Computed values

Q: What does SCAN give for HfZrNi4Si4 [Cmmm] (remark: doubtful: it includes the strain energy of another functional's geometry)?
A: The formation energy is -0.81 eV/atom.